DFT results

Within r2SCAN + spin-orbit coupling, zinc tin phosphide (ZnSnP14) in #62 (remark: The undoped crystal's own electrons and holes change the coefficient by 10 μV/K or more up to 10¹⁸ per cm³ at 900 K, and the second set's often at heavier doping and lower temperature too. Those values hang on the gap, and on giving electrons and holes the same relaxation time. r2SCAN usually makes a gap too narrow. In the DFT code and without spin-orbit coupling, HSE06 gives these bands a gap of 1.88 eV) is found to have an undoped electrical conductivity over relaxation time at 900 K of 0.0018 ×10¹⁸ per Ω m s.
Sr3In4Pb in Cmcm was studied in HSE06 + spin-orbit coupling, where its undoped electrical conductivity over relaxation time at 300 K equals 66 ×10¹⁸ per Ω m s, its undoped electrical conductivity over relaxation time at 600 K equals 67 ×10¹⁸ per Ω m s and its undoped electrical conductivity over relaxation time at 900 K equals 71 ×10¹⁸ per Ω m s.
Within r2SCAN + spin-orbit coupling, Bi6GeTe10 in #166 (remark: The undoped crystal's own electrons and holes change the coefficient by 10 μV/K or more up to 10¹⁹ per cm³ at 300 K, up to 10²⁰ at 600 K and up to 10²⁰ at 900 K, and the second set's often at heavier doping and lower temperature too. Those values, of which some even have their sign reversed, hang on the gap, and on giving electrons and holes the same relaxation time. r2SCAN usually makes a gap too narrow. HSE06 gives these bands a gap of 0.02 eV) is found to have an intrinsic electrical conductivity in the a direction divided by the relaxation time at 300 K of 0.72 ×10¹⁸ per Ω m s, an intrinsic electrical conductivity in the a direction divided by the relaxation time at 600 K of 3.2 ×10¹⁸ per Ω m s and an intrinsic electrical conductivity in the a direction divided by the relaxation time at 900 K of 6.8 ×10¹⁸ per Ω m s.
Within HSE06 + spin-orbit coupling, As2Se3 (arsenic triselenide) in #164 is found to have an intrinsic electrical conductivity in the a direction divided by the relaxation time at 600 K of 0.0038 ×10¹⁸ per Ω m s, an intrinsic electrical conductivity in the a direction divided by the relaxation time at 900 K of 0.11 ×10¹⁸ per Ω m s, a σc/τ (undoped, 600 K) of 0.0013 ×10¹⁸ per Ω m s and a σc/τ (undoped, 900 K) of 0.040 ×10¹⁸ per Ω m s.